DFT results

- Ca6O8Sn [Fm-3m]: DFT (PBEsol) enthalpy of formation -2.8 eV per atom
- In8P7As [P3m1]: r2SCAN+D4 enthalpy of formation -0.4 eV per atom
- H2In2Sr [P-3m1]: revTPSS (remark: doubtful: it includes the strain energy of another functional's geometry) enthalpy of formation -0.3 eV per atom
- Ag2InTi [F-43m]: DFT (PBEsol) enthalpy of formation 0.0 eV per atom
- AsCa4F2P [Pmm2]: MS0 enthalpy of formation -2.3 eV per atom
- ordered Ba0.5Ca0.5AuAg [P-3m1]: DFT (PBEsol) enthalpy of formation -0.5 eV per atom
- AgAl2Cu2Pt3 [Fmmm]: r2SCAN+SOC enthalpy of formation -0.5 eV per atom
- BaGeZn [P-6m2]: PET-OMat-S (machine-learned potential) enthalpy of formation -0.5 eV per atom
- Hf3S4Se2 [P3m1]: rev-vdW-DF2 (remark: doubtful: it includes the strain energy of another functional's geometry) enthalpy of formation -1.6 eV per atom
- In3LaN6Sc2 [P3m1]: DFT (PBEsol) enthalpy of formation -0.8 eV per atom
- BGa2In2Sb5 [I-4m2]: LAK (remark: doubtful: it includes the strain energy of another functional's geometry) enthalpy of formation 0.0 eV per atom
- Zr4PtGa [I422]: r2SCAN meta-GGA enthalpy of formation -0.7 eV per atom
- Ba2O5RbTa [Immm]: r2SCAN+D3(BJ)-ATM (remark: doubtful: it includes the strain energy of another functional's geometry) enthalpy of formation -3.0 eV per atom
- NbNi2Ag [P4/mmm]: MACE-MPA-0 (machine-learned potential) enthalpy of formation 0.0 eV per atom
- CCuS2V2 [P3m1]: DFT (PBEsol) enthalpy of formation -0.7 eV per atom
- CoNiRh2 [I-4m2]: RPA@PBEsol (remark: doubtful: it includes the strain energy of another functional's geometry) enthalpy of formation 0.0 eV per atom